Calculated properties

When P substituting for As (P_{As}) in As2Se3 [C2/m, #12] (on the 4i site with 3 Se neighbours at a mean 2.47 Å) is calculated with r2SCAN+rVV10, the nearest-neighbour P–Se distance, charge state 0 is 2.28 Å, the phosphorus displacement from the lattice site in the 0 charge state is 0.12 Å, the nearest-neighbour P–Se distance, charge state -2 is 2.29 Å, the phosphorus displacement from the lattice site in the -2 charge state is 0.69 Å, the nearest-neighbour P–Se distance, charge state -4 is 2.27 Å and the phosphorus displacement from the lattice site in the -4 charge state is 0.71 Å.